* amorphous InGaZnO4 cooled from the melt at 270 K/ps, O atom (bonded to 1 In and 3 Zn; 3.61 Å from the defect) at an O vacancy holding two H (charge +2; as one H on metal and a hydroxyl; the missing O was bonded to 2 In and 2 Zn; nearest metals Zn at 1.7 Å, Zn at 1.9 Å, In at 2.9 Å, In at 3.4 Å and Ga at 3.5 Å): r²SCAN (remark: such values missed their lab check; a learned potential made the glass; includes a lasting rearrangement of the glass) ¹⁷O NMR quadrupolar coupling parameter C_Q -1.53 MHz, electric field gradient asymmetry parameter 0.89